DFT results

At the derived from HSE06, and from the study of a defect (r2SCAN, against HSE06's band edges) level, $\mathrm{H_{i}}$ in orthorhombic Rb$_2$LiPO$_4$ (Cmc2$_1$) shows a formation energy of H⁺ at hydrogen's donor level of 2.88 eV.

According to derived from HSE06, and from the study of a defect (r2SCAN, against HSE06's band edges, with one trapped carrier's self-interaction removed), and from the study of a defect (r2SCAN, against HSE06's band edges), interstitial H in TbCuW2O8 (P-1) (remark: 4f levels left out) has a formation energy of H⁺ at hydrogen's donor level of 1.47 eV.